Calculated properties

## Cs2As6Te in P1
r2SCAN+rVV10 results
percentage of total facet area from the dominant form in the equilibrium morphology: 17 %
flatness of the minimum-surface-energy crystal shape: 1.05
Wulff shape elongation: 1.05
particle sphericity from the Wulff construction: 0.94

## NiPdTe2Se2 in Pm
r2SCAN+rVV10 results
shear modulus: 28 GPa
Young's modulus: 74 GPa

## Ba2TaMoO6 in Fm-3m, interstitial H
r2SCAN results
lattice volume expansion due to a single hydrogen interstitial: 5.8 Å³
H-induced change in net cell magnetic moment (one atom added): 0.17 Bohr magnetons

## La3BiO2S4 in P21/m
r2SCAN+rVV10 results
volume per atom: 23.8 Å³/atom

## calcium gallium telluride CaGa₂Te₄ in R3̄m
HSE06+D3 results
theoretical E_gap: 0.27 eV

## Co₃Pd intermetallic in P6₃/mmc
r2SCAN results
maximum on-site magnetic moment: 2.05 Bohr magnetons
net magnetization: 1.46 T
magnitude of the spin polarisation of the Fermi-level density of states: 38 %
energy change from FM to the most stable non-FM ordering: 95 meV per magnetic atom

## TiGaAl₂ intermetallic in I4/mmm
r2SCAN results
formation enthalpy: -0.44 eV/atom

## Nb₃Ru₄Al₈ intermetallic in Fm3̄m
r2SCAN results
net spin moment: 0.00 Bohr magnetons per atom

## Zn2TiON2 in P63mc, (10-10) surface
r2SCAN results
remark: on (10−10), C next to Ti, H to N
r2SCAN final-state (FS) energy of CH₄ split into neighbouring adsorbates: -1.06 eV

## barium copper oxide BaCu₂O₂ in I4₁/amd, (100)-oriented surface, slab: large
the study of adsorption in HSE06 (starting from r2SCAN's structures) results
energy of adsorption of CO from the Heyd–Scuseria–Ernzerhof (HSE06) functional: -1.40 eV

## lanthanum zirconium nitride LaZrN₂ in R3̄m
r2SCAN+rVV10 results
ρ_calc: 7.38 g/cm3
decomposition energy ΔEd (compound minus competing phases): -26 meV atom⁻¹
atomisation energy per atom: 6.79 eV/atom
DOS at the Fermi level: 0.27 per eV per atom

## BaBON(100) in P2₁/c
DD-RSH-CAM, as a correction to r2SCAN results
remark: about 0.6 eV less on a face of like energy
ionisation energy of the most stable surface (DD-RSH-CAM): 5.32 eV
DD-RSH-CAM electron affinity: 0.08 eV

## lithium cadmium indium iodide LiCdInI₄ in Pnma
HSE06 results
theoretical smallest direct band-gap energy Eg,dir: 2.68 eV
theoretical band-gap energy (incl. SOC): 2.43 eV

## In₈SeS₅Cl₆ in Cm
r2SCAN+rVV10 results
formation enthalpy: -0.92 eV/atom

## FeGa₂ intermetallic in P4/mmm, (101)-oriented surface
r2SCAN results
surface energy σ: 1.65 J/m2

## scandium tin nitride Sc₃Sn₄N₂ in P3̄m1, NSP calculation
r2SCAN+rVV10 results
volume per atom: 19.1 Å³/atom